Task: estimate the rev-vdW-DF2 result for the band of the torsion of CH3 bonded to C (mixed with the Hf-N stretch of N bonded to two C and Hf; one mode per cell) at the reacting site after the step (O)2Hf(NEtMe)2* + H2O → (O)2Hf(NEtMe)(OH)* + HNEtMe (earlier: Hf(NEtMe)4 binds at O-H and loses NEtMe as HNEtMe, then the grafted group loses NEtMe as HNEtMe to another O-H) on amorphous SiO2 with 4.1 OH/nm² (A_cell = 1.5 nm²) (remark: not checked against measurements; one small patch, and a learned potential made the glass; the product may have lower forms).
Answer: infrared intensity (per cell, field normal to the surface) 0.1 km/mol